With r2SCAN, we obtain for Ba2EuSbO6 (space group Fm-3m) (remark: has imaginary modes; without LO-TO splitting) a highest zone-center phonon frequency of 747 cm-1.

Calculations on Pd<sub>5</sub>Ti<sub>3</sub> (space group P4/mmm) with r2SCAN (remark: has imaginary modes; without LO-TO splitting) yield a highest zone-center phonon frequency of 263 cm-1.

Calculations on C2H3AgN4 (space group C2/c) with r2SCAN+rVV10 (remark: without LO-TO splitting) yield a highest zone-center phonon frequency of 3126 cm-1.

With r2SCAN, we obtain for LaBaBS<sub>4</sub> (space group P2<sub>1</sub>/m) (remark: without LO-TO splitting) a highest zone-center phonon frequency of 629 cm-1.

With r2SCAN, we obtain for FeMg<sub>2</sub>BaH<sub>8</sub> (space group P-3m1) (remark: without LO-TO splitting) a highest zone-center phonon frequency of 1867 cm-1.

With r2SCAN, we obtain for CaLuO<sub>4</sub>B (space group Pnma) (remark: without LO-TO splitting) a highest zone-center phonon frequency of 1354 cm-1.

Calculations on MoMn<sub>2</sub>Sr<sub>3</sub>O<sub>9</sub> (space group P-3m1) with r2SCAN+U (remark: has imaginary modes; without LO-TO splitting) yield a highest zone-center phonon frequency of 826 cm-1.

Calculations on TaSnF<sub>7</sub> (space group P2<sub>1</sub>/m) with r2SCAN+rVV10 (remark: has imaginary modes; without LO-TO splitting) yield a highest zone-center phonon frequency of 669 cm-1.